Q: What does RPA@r²SCAN give for Pd3AlGa2O6 (C2/m, no. 12)?
A: The energy of mixing from PdGaO2 and PdAlO2 in the R-3m structure is -7.160 meV/atom.